We ran r²SCAN on K9(CN2)4(N3) (P1, No. 1) and found that its volume is 18.8 Å³ per atom.
We ran r²SCAN+rVV10 on CsKCr3S4 (P1) and found that its formation energy is -1.08 eV per atom.
We ran HSE06 on bismuth copper oxyselenide (BiCuOSe) (P4/nmm, No. 129) and found that its volume is 17.3 Å³ per atom.
We ran GGA-PBE on Ti2Sb (I4/mmm) and found that its magnetic moment is 0.00 μB per atom.
When the yttrium actinium platinum sulfide YAcPtS3 (Cmcm, No. 63) is calculated with r²SCAN, the formation energy is -1.95 eV per atom.
We ran r²SCAN on the cesium technetium phosphide CsTcP (P4/nmm, No. 129) and found that its formation energy is -0.46 eV per atom.
We ran r²SCAN on the potassium iron cobalt arsenide KFe2Co2As4 (P2/m, No. 10) (remark: the magnetic order is undecided) and found that its largest atomic moment is 2.52 μB, its magnetisation is 0.00 T and its size of the spin polarisation at Fermi level is 0.0 %.
When the indium tantalum iodide InTaI6 (P-31c, No. 163) is calculated with r²SCAN+rVV10, the density is 5.59 g/cm³, the energy above competing phases is 93 meV/atom, the cohesive energy is 2.95 eV/atom and the states at Fermi level is 0.11 per eV per atom.
We ran r²SCAN on the sodium silver bismuth oxide NaAgBiO3 (Pnn2, No. 34) and found that its volume is 15.2 Å³ per atom.
We ran r²SCAN on the lanthanum zirconium arsenide LaZrAs (I4/mmm, No. 139) (nonmagnetic calculation) and found that its bulk modulus is 78 GPa.
When SrSnO3 (Imma) is calculated with r²SCANh, the magnetic moment is 0.00 μB per atom.
We ran the learned potential PET-OMATPES, at its own relaxed structure and not DFT's on the lutetium cobalt ruthenium oxide Lu2CoRuO6 (P2_1/m, No. 11) and found that its volume in a learned potential, at its own relaxed structure is 10.47 Å³ per atom, its formation energy in a learned potential, at its own relaxed structures is -2.583 eV per atom and its energy above rivals in a learned potential, at its own relaxed structures is 38 meV per atom.
We ran r²SCAN+U on CoMn2F6 (P2/m) and found that its density is 4.16 g/cm³.
When the (211) surface of Sc-Re compound ScRe (Pm-3m, No. 221) is calculated with r²SCAN, the surface energy is 0.52 J/m².
When V2O3(OH) (Pm, No. 6) is calculated with r²SCAN, the largest atomic moment is 1.24 μB, the magnetisation is 0.56 T, the size of the spin polarisation at Fermi level is 100 % and the lead of parallel spins over the best other order is 64 meV per magnetic atom.
We ran r²SCAN+U on K3CoO4 (Pnma) and found that its density is 2.97 g/cm³ and its energy above competing phases is 42 meV/atom.
When the barium cadmium sulfide Ba3CdS4 (I-43m, No. 217) is calculated with HSEsol, the magnetic moment is 0.00 μB per atom.
When the Na-Bi compound Na5Bi2 (R-3m, No. 166) is calculated with r²SCAN, the density is 4.44 g/cm³, the energy above competing phases is 82 meV/atom, the cohesive energy is 1.83 eV/atom and the states at Fermi level is 0.28 per eV per atom.
When the barium beryllium nitride BaBe2N2 (Pmc2_1, No. 26) is calculated with HSE06, the theoretical least direct gap is 1.50 eV.
We ran r²SCAN on Cu2N2IBr (Pmn2_1, No. 31) and found that its density is 4.31 g/cm³, its energy above competing phases is 7 meV/atom and its cohesive energy is 3.52 eV/atom.
When D024 ZrPd3 (P6_3/mmc, No. 194) is calculated with GGA-PBE, the density is 10.43 g/cm³, the energy above competing phases is -145 meV/atom, the cohesive energy is 5.16 eV/atom and the states at Fermi level is 0.21 per eV per atom.
When hexagonal lanthanum oxysulfide (nonmagnetic calculation) is calculated with r²SCAN, the theoretical band gap is 3.38 eV.
When the thallium actinium oxide TlAcO3 (Pnma, No. 62) is calculated with r²SCAN, the magnetic moment is 0.00 μB per atom.
When SrYbSc2O5 (Cmcm) is calculated with GGA-PBE, the formation energy is -3.19 eV per atom.